Computed values

We ran r²SCAN on titanium niobium carbide (Ti$_{5}$NbC$_{5}$) in #12 and found that its reflectance at 450 nm is 44 %, its reflectance at 550 nm is 45 %, its reflectance at 633 nm is 50 % and its reflectance at 650 nm is 51 %.
We ran r²SCAN on Li$_{4}$ScIn$_{3}$Si$_{8}$O$_{24}$ in #3 and found that its 3d-projected electron count per Sc site in the occupied bands is 1.1, its centre of gravity of the occupied Sc 3d states with respect to the top of the valence band is -2.73 eV, its 5s-projected electron count per In site in the occupied bands is 0.5, its centre of gravity of the occupied In 5s states with respect to the top of the valence band is -5.19 eV, its 5p-projected electron count per In site in the occupied bands is 0.7 and its centre of gravity of the occupied In 5p states with respect to the top of the valence band is -3.50 eV.
We ran r²SCAN on yttrium iron silicide (Y$_{2}$Fe$_{5}$Si$_{4}$) in #69 and found that its ħω_p is 1.79 eV, its root-mean-square Fermi velocity is 2.25 ×10⁵ m/s, its figure of merit ρ$_{0λ}$ is 37.1 ×10⁻¹⁶ Ω m², its ω$_{p}$,min is 1.37 eV, its max. plasma freq. is 2.02 eV and its resistivity × MFP along the best axis is 31.1 ×10⁻¹⁶ Ω m².
When Hf$_{4}$Sn$_{2}$CN in #164 is calculated with r²SCAN, the V$_{zz}$(Sn) is -25.3 ×10²¹ V/m², the asymmetry parameter of the electric field gradient at Sn is 0.00, the V$_{zz}$(C) is 0.23 ×10²¹ V/m², the asymmetry parameter of the electric field gradient at C is 0.00, the V$_{zz}$(N) is -0.36 ×10²¹ V/m² and the asymmetry parameter of the electric field gradient at N is 0.00.